Calculated properties

Calculations on InB3N2P2 in P2_1/m, #11 with r²SCAN+D3(BJ) yield a mean separation ⟨d⟩ between indium and its 3 closest neighbors of 2.086 angstrom.